| compound | space group | case | theory | remark | length of the most stretched Ir–Ir bond at 12.5% tensile strain [Å] | length of the most stretched Ir–Ir bond at 15% tensile strain [Å] | length of the most stretched Ir–Ir bond at 17.5% tensile strain [Å] | length of the most stretched Ir–Ir bond at 20% tensile strain [Å] | length of the most stretched Ir–Ir bond at 22.5% tensile strain [Å] | length of the most stretched Ir–Ir bond at 25% tensile strain [Å] |
|---|---|---|---|---|---|---|---|---|---|---|
| iridium | Fm-3m | uniaxial tension along [100] superimposed on a constant hydrostatic tensile stress of 2 GPa, other stress components relaxed, stress and strain relative to the hydrostatic state | DFT-r2SCAN | past the first instability in r2SCAN | 2.863 | 2.893 | 2.924 | 2.956 | 2.988 | 3.022 |